First-principles data

Q: What does r2SCAN+U+rVV10 shifted to the HSE06 gap give for monoclinic TlMn2InBr8 (C2/m, no. 12)?
A: The RI at 589 nm (along b) is 2.01, the n (λ = 589 nm, E at 33° to a) is 2.03 and the index of refraction at 589 nm for light polarized 26° from the c-axis is 2.10.

Q: What does r2SCAN shifted to the HSE06 gap give for monoclinic Ba2TbAg5S6 (C2/m, no. 12)?
A: The RI at 589 nm (along b) is 2.64, the n (λ = 589 nm, E at 29° to a) is 2.70 and the index of refraction at 589 nm for light polarized 35° from the c-axis is 2.74.

Task: estimate the r2SCAN+rVV10 shifted to the HSE06 gap result for monoclinic C16H10N4O5 (C2/c, no. 15).
Answer: n (λ = 589 nm, E at 28° to a) 1.68, RI at 589 nm (along b) 2.06 and index of refraction at 589 nm for light polarized 46° from the c-axis 2.25

Task: estimate the r2SCAN+rVV10 shifted to the HSE06 gap result for WMo3Te6Se2 (P3m1).
Answer: index of refraction at 589 nm for light polarized perpendicular to the c-axis 5.01 and refractive index nc at 589 nm 4.05

Q: What does r2SCAN+U shifted to the HSE06 gap give for Ca2NiTeO6 (P21/c)?
A: The index of refraction at 589 nm for light polarized 20° from the c-axis is 1.97, the refractive index for 589 nm light polarised at an angle of 25° to the b-axis is 1.98 and the n (λ = 589 nm, E at 29° to a) is 1.98.

Task: estimate the r2SCAN shifted to the HSE06 gap result for monoclinic LiGa2SbO6 (C2/c, no. 15).
Answer: RI at 589 nm (along b) 1.86, n (λ = 589 nm, E at 23° to a) 1.86 and index of refraction at 589 nm for light polarized 31° from the c-axis 1.89

Q: What does r2SCAN+rVV10 shifted to the HSE06 gap give for monoclinic Rb2Ag2ThS4 (C2/m, no. 12)?
A: The refractive index at 589 nm normal to the ab plane is 2.31, the RI at 589 nm (along b) is 2.45 and the refractive index n along [100] at λ = 589 nm is 2.50.

Task: estimate the r2SCAN+rVV10 shifted to the HSE06 gap result for Na2ThSnSe4 (P2/m).
Answer: refractive index at 589 nm nearly normal to the bc plane 2.73, RI at 589 nm (along b) 3.12 and index of refraction at 589 nm for light polarized 4° from the c-axis 3.29